DFT results

Crystal & Symmetry & Theory & Result \\
\hline
double perovskite Ca2CrTaO6 & - & r2SCAN+U & 1D u_rms(Ca) at 0 K 0.048 Å; 1D u_rms(Cr) at 0 K 0.035 Å; 1D u_rms(Ta) at 0 K 0.026 Å; 1D u_rms(O) at 0 K 0.055 Å \\
orthorhombic SrMn3(PO4)3 & Imma & r2SCAN+U & 1D u_rms(Sr) at 0 K 0.043 Å; 1D u_rms(Mn) at 0 K 0.042 Å; 1D u_rms(P) at 0 K 0.040 Å; 1D u_rms(O) at 0 K 0.058 Å \\
CaFe2O4-type BaLa2O4 & - & DFT (r2SCAN) & 1D u_rms(Ba) at 0 K 0.038 Å; 1D u_rms(La) at 0 K 0.033 Å; 1D u_rms(O) at 0 K 0.065 Å \\
β-cadmium uranate & - & DFT (r2SCAN) & 1D u_rms(Cd) at 0 K 0.037 Å; 1D u_rms(U) at 0 K 0.027 Å; 1D u_rms(O) at 0 K 0.062 Å \\